Calculated properties

When Al on Hf's site next to Y on Hf's site in monoclinic HfO2 (space group P21/c) is calculated with HSE06 (remark: the host may rearrange around Al_Hf–Y_Hf(0)), the binding energy of the complex (energy cost of separating the pair) for neutral pair from neutral constituents is 1.71 eV.
We ran HSE06 on Si-site As neighboring an interstitial F atom in alpha-quartz silica (space group P3221, #154) (remark: F_i can rearrange into a lower defect) and found that its binding energy of the complex (energy cost of separating the pair) for As_Si (q = +1) + F_i (q = 0) ⇌ (As_Si–F_i) (q = +1) is 0.02 eV and its binding energy of the complex (energy cost of separating the pair) for As_Si (q = +1) + F_i (q = -1) ⇌ (As_Si–F_i) (q = 0) is 1.85 eV.